| compound | symmetry | theory | remark | result |
|---|---|---|---|---|
| cubic Ag(100)/cubic TiN(100) interface | - | r²SCAN+rVV10 | - | work of separation (WoS) 1.59 J/m²; shortest nearest-neighbour distance across the interface 2.37 angstrom; work function difference (Ag minus TiN) 1.42 eV |
| In0.3125Al0.6875P/GaAs0.8125P0.1875 on GaAs(001) | - | HSE06 with spin–orbit coupling | - | conduction band lineup (GaAs0.8125P0.1875 measured from In0.3125Al0.6875P) 0.102 eV; valence band lineup (In0.3125Al0.6875P measured from GaAs0.8125P0.1875) -0.729 eV; computed band gap of In0.3125Al0.6875P 2.09 eV; computed band gap of GaAs0.8125P0.1875 1.46 eV |
| cubic HfO2(111) grown on orthorhombic KAuO2(011) | - | r²SCAN+rVV10 with HSE06 band edges | - | valence band lineup (HfO2 measured from KAuO2) -0.678 eV; conduction band lineup (HfO2 measured from KAuO2) 1.85 eV |
| BaMg3Ge2 | C2/m | DFT-r2SCAN | - | shear modulus 33 GPa; Young modulus 79 GPa |
| rhombohedral TlErS2(0001) grown on hexagonal WSe2(0001) | - | r²SCAN+rVV10 with HSE06 band edges | 4f levels left out | valence band lineup (TlErS2 measured from WSe2) 1.06 eV; conduction band lineup (TlErS2 measured from WSe2) 1.46 eV |
| orthorhombic Bi2Al4O9(100)/cubic SrO(100) interface, coincidence cell 2 | - | r²SCAN+rVV10 | - | work of separation (WoS) 0.238 J/m²; shortest nearest-neighbour distance across the interface 2.25 angstrom; interface dipole potential 0.779 eV |
| tetragonal Pa(110)/cubic Cu3Au(111) interface | - | r²SCAN+rVV10 | - | work of separation (WoS) 3.19 J/m²; shortest nearest-neighbour distance across the interface 2.77 angstrom; work function difference (Pa minus Cu3Au) -1.18 eV |
| Cmcm CaPtO3(010) on P21/c La2SiO5(10-1) | - | r²SCAN+rVV10 | - | work of separation (WoS) 1.46 J/m²; shortest nearest-neighbour distance across the interface 2.23 angstrom; interface dipole potential -2.54 eV |
| trigonal SiTe2(0001)/tetragonal CdSnP2(101) interface | - | r²SCAN+rVV10 | this method failed a lab check: work of separation | work of separation (WoS) 0.514 J/m² |
| ZnAlSbTe | R3m | DFT-r2SCAN | - | ρ 4.88 g/cc; energy above the lowest-energy combination of other phases 9 meV atom⁻¹; crystal binding energy relative to isolated atoms 2.88 eV/atom |
| cubic LaS(100)/cubic PbS(100) interface | - | r²SCAN+rVV10 | - | shortest nearest-neighbour distance across the interface 2.96 angstrom; interface dipole potential -1.18 eV |
| I4/mmm Rb2HgO2(110) on Fd-3m Si(110) | - | r²SCAN+rVV10 with HSE06 band edges | - | valence band lineup (Rb2HgO2 measured from Si) -1.94 eV; conduction band lineup (Rb2HgO2 measured from Si) 0.334 eV |